Computed values

Task: estimate the r2SCAN+rVV10 result for tetragonal BaCuZnAs<sub>2</sub> [No. 119].
Answer: density ρ 6.44 g/cm^3, energy above the convex hull of competing phases 41 meV per atom, cohesive energy E<sub>c</sub> 3.53 eV/atom and DOS at the Fermi level 0.38 per eV per atom

Task: estimate the DFT (r2SCAN) result for hexagonal Ta<sub>3</sub>B<sub>2</sub>S<sub>2</sub> [No. 187].
Answer: formation energy per atom -0.78 eV/atom

Task: estimate the r2SCAN+rVV10 result for half-Heusler TiRhSb [No. 216].
Answer: total magnetic moment per atom 0.00 Bohr magnetons per atom

Task: estimate the DFT (r2SCAN) result for SrLaNi4P4 [P4/nmm].
Answer: formation energy per atom -0.96 eV/atom

Q: What does DFT (r2SCAN) give for Pd2BiTe [P-6m2]?
A: The density ρ is 10.28 g/cm^3, the energy above the convex hull of competing phases is -1 meV per atom, the cohesive energy E<sub>c</sub> is 3.54 eV/atom and the DOS at the Fermi level is 0.47 per eV per atom.

Q: What does r2SCAN+rVV10 give for RbTa2O2Cl4 [Pmm2]?
A: The smallest principal plasma frequency ħω_p is 0.08 eV, the flat-surface absorptance averaged over the solar spectrum is 69 %, the localised surface plasmon Q factor (−ε<sub>1</sub>/ε<sub>2</sub>) for 633 nm light is 0.00 and the reflectivity at 633 nm is 37 %.

Q: What does PBEsol, at 300 K with vibrations give for Zr5Si3B [P63/mcm]?
A: The finite-temperature volume V at 300 K (DFT-PBEsol, vibrations included) is 17.18 Å³/atom.

Task: estimate the DFT (r2SCAN) result for rhombohedral Na<sub>2</sub>Zn(SeO<sub>3</sub>)<sub>2</sub> [No. 148].
Answer: volume per atom 12.8 Å³/atom

Task: estimate the hybrid DFT (HSE06) result for Cs2KBiF6 [Fm-3m].
Answer: computed energy gap 6.29 eV

Q: What does r2SCAN+rVV10 give for hexagonal LiAlGeO<sub>4</sub> [No. 181]?
A: The total magnetic moment per atom is 0.00 Bohr magnetons per atom.

Q: What does hybrid DFT (HSE06) give for monoclinic Hg<sub>2</sub>CrO<sub>4</sub> [No. 13]?
A: The computed smallest direct gap is 2.47 eV.

Q: What does r2SCAN+rVV10 give for tetragonal Be<sub>3</sub>As<sub>2</sub> [No. 122]?
A: The computed Kane energy parameter of the lowest vertical band-to-band transition is 0.00 eV.

Q: What does r2SCAN, from the Fermi surface give for hexagonal Sc<sub>5</sub>Sn<sub>3</sub> [No. 193]?
A: The mean plasma frequency is 1.65 eV.

Task: estimate the hybrid DFT (HSE06) result for AlCl3F6 [R-3].
Answer: formation energy per atom -1.54 eV/atom

Task: estimate the hybrid DFT (HSE06) result for HgSc2S4 [Fd-3m].
Answer: computed energy gap 1.13 eV

Q: What does r2SCAN+rVV10 give for Li3NbO4 [I-42m]?
A: The total magnetic moment per atom is 0.00 Bohr magnetons per atom.

Q: What does a learned potential, harmonic, on a structure that the potential relaxed and DFT didn't give for orthorhombic Ag<sub>2</sub>Pb<sub>2</sub>Te<sub>3</sub> [No. 62]?
A: The lowest zone-center optical phonon frequency (MLIP, imaginary shown as negative) is -24 1/cm, the ω<sub>max</sub>(Γ) (MLIP, no LO-TO splitting) is 163 1/cm, the phonon ω<sub>min</sub> over cell-doubling q (ML potential, < 0 if imaginary) is -25 1/cm, the wavenumber of the largest imaginary mode from a machine-learned force field (written as negative, 0 if absent) is -25 1/cm and the highest phonon wavenumber calculated with a machine-learning force field is 164 1/cm.

When NbSi2 (P6222) is measured, the formation enthalpy is -32.1 kcal/mol (298 K).
Q: What does r2SCAN+rVV10 give for C11b NbSi<sub>2</sub>?
A: The formation energy per atom is -0.45 eV/atom.

Q: What does r2SCAN+rVV10 give for rhombohedral Au<sub>3</sub>Tl<sub>3</sub>P<sub>2</sub> [No. 166]?
A: The total magnetic moment per atom is 0.00 Bohr magnetons per atom.

Task: estimate the PBEsol, Reuss's bound at 300 K result for tetragonal Nd<sub>2</sub>SbTe [No. 123].
Answer: B<sub>R</sub> (300 K, PBEsol) 62 GPa

Q: What does DFT (r2SCAN) give for tetragonal YTe [No. 129]?
A: The total magnetic moment per atom is 0.00 Bohr magnetons per atom.

Q: What does hybrid DFT (HSE06) give for monoclinic Na<sub>2</sub>BeH<sub>4</sub> [No. 11]?
A: The computed smallest direct gap is 6.00 eV.

Q: What does hybrid DFT (HSE06) give for Ra2SrI6 [P-62m]?
A: The computed energy gap is 3.75 eV.

Q: What does r2SCAN+rVV10 give for CaI3(SCN) [P21]?
A: The formation energy per atom is -0.62 eV/atom.

Task: estimate the DFT (r2SCAN) result for rock-salt ScN.
Answer: total magnetic moment per atom 0.00 Bohr magnetons per atom

Task: estimate the AMSET in r2SCAN result for rhombohedral K<sub>3</sub>Cu<sub>3</sub>P<sub>2</sub> [No. 166] (temperature: 300, carriers: electrons, doping: 19).
Answer: Seebeck coefficient calculated with AMSET at 300 K and an electron concentration of 10¹⁹ cm⁻³ -317 μV/K

Q: What does r2SCAN+rVV10 give for CsLiMoO4 [I-4]?
A: The total magnetic moment per atom is 0.00 Bohr magnetons per atom.

Q: What does hybrid DFT (HSE06) give for rhombohedral TlSbCl<sub>6</sub> [No. 148]?
A: The computed smallest direct gap is 3.21 eV.

Task: estimate the r2SCAN+rVV10 result for hexagonal NaLi<sub>3</sub>Pt<sub>2</sub> [No. 187].
Answer: density ρ 8.20 g/cm^3, energy above the convex hull of competing phases 95 meV per atom, cohesive energy E<sub>c</sub> 3.40 eV/atom and DOS at the Fermi level 0.24 per eV per atom

Q: What does an independent-particle absorption spectrum (r2SCAN+rVV10, shifted to HSE06's gap) give for monoclinic Zn<sub>2</sub>B<sub>2</sub>O<sub>5</sub> [No. 8] (gap: HSE06, wavelength: 589, thickness: 500)?
A: The computed absorption onset offset E<sub>onset</sub> − E<sub>g</sub> is 0.35 eV, the polarization-dependent absorption edge shift is 0.97 eV, the α(589 nm) is 0.00 per μm, the photovoltaic efficiency limit for an absorber thickness of 500 nm is 0.0 %, the refractive index at a wavelength of 589 nm is 1.69 and the birefringence Δn at 589 nm is 0.081.

Task: estimate the r2SCAN+rVV10 result for KAu(SH)2 [C2].
Answer: total magnetic moment per atom 0.00 Bohr magnetons per atom

Task: estimate the r2SCAN+rVV10 result for rhombohedral Tl<sub>2</sub>(BH<sub>4</sub>)Br [No. 160].
Answer: density ρ 5.69 g/cm^3 and cohesive energy E<sub>c</sub> 3.01 eV/atom